A zinc substitutional ($\mathrm{Zn_{Al}}$) in hcp Al (1 in 48) was studied in PET-MAD-S 1.6 (machine-learned potential), where its energy of substitution equals 0.2 eV.